Calculated properties

crystal & symmetry & method & remark & enthalpy of formation [eV atom⁻¹] \\
\hline
YAuGa & P63/mmc & hybrid DFT (HSE06) & - & -0.89 \\
TiWCu & P4/nmm, no. 129 & LAK & doubtful: it includes the strain energy of another functional's geometry & -0.08 \\